| Crystal | Symmetry | Functional | Result |
|---|---|---|---|
| TiVZn6 | P4/mmm, no. 123 | PBE+D3(BJ) | near-Fermi-level density of states (DOS, window half-width ≈ 0.4 eV) 0.595 states/eV per atom |
| CdNi2O4 | I41/amd, no. 141 | DFT-PBE | near-Fermi-level density of states (DOS, window half-width ≈ 0.4 eV) 0.467 states/eV per atom; spin polarisation of the electronic states near the Fermi level 77.90 %; largest atomic spin magnetic moment 0.761 μB |